First-principles data

ZrO₂, tetragonal, S.G. P42/nmc, cation sites 12.5% La and 12.5% Nb, no applied stress, one SQS realization with cell contents Zr₂₄La₄Nb₄O₆₄ by DFT-PBEsol (remark: not checked against measurements; the tetragonal cell is distorted, and is tetragonal only on average) => mean optical dielectric constant 5.61
t-phase HfO₂ (P42/nmc) doped with 12.5% Al (cation-site basis) and 6.25% F (anion-site basis), no applied stress, one SQS realization with cell contents Hf₂₈Al₄O₆₀F₄ by DFT-PBEsol (remark: not checked against measurements; the tetragonal cell is distorted, and is tetragonal only on average; the cell is held, and may deform if free) => mean optical dielectric constant 4.81
Bi-doped tetragonal (P42/nmc) ZrO₂ with Bi on 6.25% of cation sites and compensating vacancies on 1.56% of O sites, no applied stress, one SQS realization with cell contents Zr₃₀Bi₂O₆₃ by hybrid DFT (HSE06) (remark: not checked against measurements; the tetragonal cell is distorted, and is tetragonal only on average) => mean optical dielectric constant 4.79
HfO₂ in the monoclinic P21/c phase with cation-site fractions of 3.12% Y and 3.12% Sc and a compensating O-site vacancy fraction of 1.56%, no applied stress, one SQS realization with cell contents Hf₃₀YScO₆₃ by DFT-PBEsol (remark: not checked against measurements) => mean optical dielectric constant 4.89
t-phase (P42/nmc) ZrO₂ with Al and Ti dopants on 12.5% and 6.25% of the cation sites and compensating vacancies on 3.12% of the O sublattice, no applied stress, one SQS realization with cell contents Zr₂₆Al₄Ti₂O₆₂ by r²SCAN+rVV10 (remark: not checked against measurements; the tetragonal cell is distorted, and is tetragonal only on average) => mean optical dielectric constant 4.83
polar orthorhombic Hf₀.₅Zr₀.₅O₂ (space group Pca2_1) with 12.5% of the cations replaced by Sc and 12.5% by Ta, no applied stress, one SQS realization with cell contents Hf₁₂Zr₁₂Sc₄Ta₄O₆₄ by hybrid DFT (HSE06) (remark: not checked against measurements) => mean optical dielectric constant 4.61
polar Pca2₁ phase of HfO₂ with 6.25 cat.% Y and F on 3.12% of anion sites, no applied stress, one SQS realization with cell contents Hf₃₀Y₂O₆₂F₂ by DFT (LDA) (remark: not checked against measurements) => mean optical dielectric constant 5.04
tetragonal (P42/nmc) ZrO2 with N on 1.56% of the anion sites and F on 1.56% of the anion sites, Zr₃₂O₆₂NF supercell, zero stress by DFT (LDA) (remark: not checked against measurements) => mean optical dielectric constant 5.62
monoclinic (P21/c) Hf0.5Zr0.5O2 with Sc on 12.5% of the cation sites and compensating vacancies on 3.12% of the O sites, stress-free, one quasi-random Hf14Zr14Sc4O62 cell by hybrid DFT (HSE06) (remark: not checked against measurements) => mean optical dielectric constant 4.29
Ba-doped tetragonal (P42/nmc) ZrO₂ with Ba on 3.12% of cation sites and compensating vacancies on 1.56% of O sites, lattice-matched to the polar phase's (111) plane under -3% biaxial strain, own minimum-energy orientation, cation disorder from a single Zr₃₁BaO₆₃ SQS by r²SCAN+rVV10 (remark: not checked against measurements; the tetragonal cell is distorted, and is tetragonal only on average) => mean optical dielectric constant 4.92
V-doped polar orthorhombic (Pca2_1) ZrO₂ with V on 12.5% of the cation sites and compensating vacancies on 3.12% of the cation sites, no applied stress, one SQS realization with cell contents Zr₂₇V₄O₆₄ by hybrid DFT (HSE06) (remark: not checked against measurements; the polar phase is strongly distorted) => mean optical dielectric constant 4.75
polar orthorhombic (Pca21) ZrO2 with In on 12.5% of the cation sites and Nb on 12.5% of the cation sites, stress-free, one quasi-random Zr24In4Nb4O64 cell by hybrid DFT (HSE06) (remark: not checked against measurements) => mean optical dielectric constant 4.76
Y-doped tetragonal (P42/nmc) Hf₀.₅Zr₀.₅O₂ with Y on 6.25% of cation sites and compensating vacancies on 1.56% of O sites, lattice-matched to the polar phase's (001) plane under -2% biaxial strain, own minimum-energy orientation, cation disorder from a single Hf₁₅Zr₁₅Y₂O₆₃ SQS by DFT (LDA) (remark: not checked against measurements) => mean optical dielectric constant 5.34
polar orthorhombic (Pca21) ZrO2 with Er on 6.25% of the cation sites and compensating vacancies on 1.56% of the O sites, stress-free, one quasi-random Zr30Er2O63 cell by r²SCAN+rVV10 (remark: not checked against measurements) => mean optical dielectric constant 4.98
tetragonal (P42/nmc) ZrO2 with Mn on 6.25% of the cation sites and compensating vacancies on 3.12% of the O sites, stress-free, one quasi-random Zr30Mn2O62 cell by DFT (r2SCAN) (remark: not checked against measurements) => mean optical dielectric constant 5.03
Ca-Nb co-doped m-HfO₂ (P21/c), 3.12 cat% Ca and 6.25 cat% Nb, no applied stress, one SQS realization with cell contents Hf₂₉Nb₂CaO₆₄ by DFT (LDA) (remark: not checked against measurements) => mean optical dielectric constant 5.09
In-doped tetragonal (P42/nmc) HfO₂ with In on 6.25% of cation sites and compensating vacancies on 1.56% of O sites, lattice-matched to the polar phase's (111) plane under 0% biaxial strain, own minimum-energy orientation, cation disorder from a single Hf₃₀In₂O₆₃ SQS by DFT (r2SCAN) (remark: not checked against measurements; the tetragonal cell is distorted, and is tetragonal only on average) => mean optical dielectric constant 4.67
monoclinic (P21/c) ZrO2 with Al on 6.25% of the cation sites, Ge on 3.12% of the cation sites and compensating vacancies on 1.56% of the O sites, stress-free, one quasi-random Zr29Al2GeO63 cell by DFT-PBEsol (remark: not checked against measurements) => mean optical dielectric constant 5.15
Ga-Ta co-doped m-Hf₀.₅Zr₀.₅O₂ (P21/c), 12.5 cat% Ga and 12.5 cat% Ta, no applied stress, one SQS realization with cell contents Hf₁₂Zr₁₂Ga₄Ta₄O₆₄ by hybrid DFT (HSE06) (remark: not checked against measurements) => mean optical dielectric constant 4.44
Ga-Nb co-doped m-Hf₀.₅Zr₀.₅O₂ (P21/c), 12.5 cat% Ga and 12.5 cat% Nb, no applied stress, one SQS realization with cell contents Hf₁₂Zr₁₂Ga₄Nb₄O₆₄ by DFT (LDA) (remark: not checked against measurements) => mean optical dielectric constant 5.34
t-phase (P42/nmc) Hf₀.₅Zr₀.₅O₂ with Gd and Ce dopants on 6.25% and 3.12% of the cation sites and compensating vacancies on 1.56% of the O sublattice, no applied stress, one SQS realization with cell contents Zr₁₅Hf₁₄Gd₂CeO₆₃ by hybrid DFT (HSE06) (remark: not checked against measurements) => mean optical dielectric constant 4.59
t-phase HfO₂ (space group P42/nmc) with 6.25 cation% Ce, lattice-matched to the polar phase's (001) plane under 0% biaxial strain, own minimum-energy orientation, cation disorder from a single Hf₃₀Ce₂O₆₄ SQS by r²SCAN+rVV10 (remark: not checked against measurements) => mean optical dielectric constant 4.90
ZrO₂ in the monoclinic P21/c phase with cation-site fractions of 6.25% Al and 6.25% Sc and a compensating O-site vacancy fraction of 3.12%, no applied stress, one SQS realization with cell contents Zr₂₈Al₂Sc₂O₆₂ by hybrid DFT (HSE06) (remark: not checked against measurements) => mean optical dielectric constant 4.36
Cd-doped tetragonal (P42/nmc) ZrO₂ with Cd on 6.25% of cation sites and compensating vacancies on 3.12% of O sites, no applied stress, one SQS realization with cell contents Zr₃₀Cd₂O₆₂ by DFT-PBEsol (remark: not checked against measurements) => mean optical dielectric constant 5.51
O-deficient, Sc-doped monoclinic ZrO₂ (P21/c), 6.25% of cation sites holding Sc and 1.56% of O sites empty for charge neutrality, no applied stress, one SQS realization with cell contents Zr₃₀Sc₂O₆₃ by DFT (LDA) (remark: not checked against measurements) => mean optical dielectric constant 5.24
Y,Si-codoped polar orthorhombic (Pca2_1) HfO₂ with Y on 6.25% and Si on 3.12% of the cation sites and compensating vacancies on 1.56% of the O sites, no applied stress, one SQS realization with cell contents Hf₂₉Y₂SiO₆₃ by hybrid DFT (HSE06) (remark: not checked against measurements) => mean optical dielectric constant 4.31
Zn-doped tetragonal (P42/nmc) Hf₀.₅Zr₀.₅O₂ with Zn on 3.12% of cation sites and compensating vacancies on 1.56% of O sites, lattice-matched to the polar phase's (001) plane under -2% biaxial strain, own minimum-energy orientation, cation disorder from a single Zr₁₆Hf₁₅ZnO₆₃ SQS by DFT (r2SCAN) (remark: not checked against measurements; the tetragonal cell is distorted, and is tetragonal only on average) => mean optical dielectric constant 4.78
Hf₀.₅Zr₀.₅O₂ in the monoclinic P21/c phase with cation-site fractions of 6.25% La and 3.12% Ge and a compensating O-site vacancy fraction of 1.56%, no applied stress, one SQS realization with cell contents Zr₁₅Hf₁₄La₂GeO₆₃ by DFT (LDA) (remark: not checked against measurements) => mean optical dielectric constant 5.11
Al-doped tetragonal (P42/nmc) Hf₀.₅Zr₀.₅O₂ with Al on 6.25% of cation sites and compensating vacancies on 1.56% of O sites, lattice-matched to the polar phase's (001) plane under -2% biaxial strain, own minimum-energy orientation, cation disorder from a single Hf₁₅Zr₁₅Al₂O₆₃ SQS by DFT (r2SCAN) (remark: not checked against measurements) => mean optical dielectric constant 4.80
Sr-Mo co-doped m-ZrO₂ (P21/c), 3.12 cat% Sr and 3.12 cat% Mo, no applied stress, one SQS realization with cell contents Zr₃₀SrMoO₆₄ by DFT (r2SCAN) (remark: not checked against measurements) => mean optical dielectric constant 4.94
O-deficient, Ga-doped monoclinic ZrO₂ (P21/c), 6.25% of cation sites holding Ga and 1.56% of O sites empty for charge neutrality, no applied stress, one SQS realization with cell contents Zr₃₀Ga₂O₆₃ by r²SCAN+rVV10 (remark: not checked against measurements) => mean optical dielectric constant 4.80
polar orthorhombic (Pca21) Hf0.5Zr0.5O2 with Zn on 6.25% of the cation sites and compensating vacancies on 3.12% of the O sites, stress-free, one quasi-random Hf15Zr15Zn2O62 cell by hybrid DFT (HSE06) (remark: not checked against measurements) => mean optical dielectric constant 4.46